monoclinic Nb2SeS3 (Cm) by LDA -> DOS near EF (about ±0.4 eV) 0.697 states/eV per atom
SrHSBr (P63mc) by TPSS -> calculated minimum direct energy gap 4.463 eV
tetragonal W4Rh (I4/mmm) by PBEsol -> atomic volume 15.4 Å^3/atom
trigonal WVSe3Te (P3m1) by LDA+SOC -> DOS near EF (about ±0.4 eV) 0.423 states/eV per atom, highest spin magnetic moment among all atomic sites 0.629 μB, magnitude of the largest atomic orbital magnetic moment 0.049 μB
trigonal CsLuS2O8 (P-3m1) by SevenNet-0 (machine-learned potential) -> elastic stiffness c11 72.26 GPa, elastic stiffness c12 35.37 GPa, elastic stiffness c13 11.95 GPa, elastic stiffness c33 21.66 GPa, elastic stiffness c44 -12.82 GPa
rhombohedral Ga2Al3P3As2 (R3m), +1% biaxial strain in (0001), no Poisson relaxation by PBEsol (remark: doubtful) -> average high-frequency dielectric constant 10.06, static refractive index n(0) averaged over directions 3.172
ZrPt2Ga (P63/mmc) by mBEEF -> atomic volume 16.7 Å^3/atom
SrMg2AsBi (P3m1) by PET-MAD-S 1.6 (machine-learned potential) -> directionally averaged lattice thermal conductivity κL at room temperature 2.954 W m-1 K-1, 300 K lattice thermal conductivity (LTC) transverse to the c axis 3.110 W m-1 K-1, c-axis κ_lat at room temperature 2.642 W m-1 K-1, isotropic average of the lattice thermal conductivity tensor at room temperature in the absence of isotopic disorder 2.968 W m-1 K-1
La2CaNi2 (Cmmm) by MACE-MPA-0 (machine-learned potential) -> lowest Γ-point phonon frequency excluding acoustic modes (imaginary reported as negative) 48.96 cm⁻¹
Sr2ScAg3 (P4/mmm) by HSEsol -> calculated band-gap energy 0.00 eV
orthorhombic FeWB4 (Immm) by HSE06 (remark: doubtful) -> formation energy -0.11 eV atom⁻¹
orthorhombic GaAl2NAs2 (Imm2) by PBEsol -> DOS near EF (about ±0.2 eV) 0.038 states/eV per atom, Hill shear modulus 49.04 GPa, aggregate Young's modulus Y (VRH) 124.6 GPa, νH 0.271, vL (polycrystal) 5.957 km/s, polycrystalline transverse sound velocity 3.341 km/s
monoclinic CoAsS4 (C2/m) by r²SCAN+rVV10 -> calculated minimum direct energy gap 0.849 eV
orthorhombic SrIr2B2 (Fddd) by LDA -> DOS near EF (about ±0.2 eV) 0.173 states/eV per atom
tetragonal SrZrO2Te (P4mm) by r2SCAN -> conduction-band effective mass 0.42 m_e
monoclinic Sr2LaNbO6 (C2/m), lattice fixed to that of Ba2LaNbO6 by r2SCAN -> calculated minimum direct energy gap 3.696 eV